| compound | space group | case | method | surface energy γ [J/m2] |
|---|---|---|---|---|
| Pb2SeS | P4/mmm, No. 123 | (110)-oriented surface, slab thickness = 6.1 Å | GGA-PBE | 0.11 |
| CdZnSe2 | R3m, No. 160 | (11-20)-oriented surface, slab thickness = 6.3 Å | GGA-PBE | 0.29 |